Calculated properties

At the r2SCAN+U level, FeNa4O5 (P-1, triclinic) shows a volume of 12 Å³/atom.